DFT results

At the LDA level, CaInSn (space group P63/mmc) (at 1 GPa) shows a density of states within about 0.2 eV of the Fermi level of 0.350 states/eV per atom.
At the r2SCAN+rVV10 level, V2MoTe6 (space group C2/m) (remark: doubtful) shows a density of states within about 0.2 eV of the Fermi level of 0.349 states/eV per atom.